Cu(CF3C(O)CC(CF3)O) adsorbate on the Cu(111) slab; rev-vdW-DF2; d_min(Cu_ads-Cu_surf): 2.37 Å; minimum adsorbate–surface O–Cu distance: 2.00 Å; minimum adsorbate–surface C–Cu distance: 2.14 Å; longest O-C bond length in the adsorbate: 1.31 Å; longest C-C bond length in the adsorbate: 1.56 Å; Cu–O bond length in the adsorbate: 1.92 Å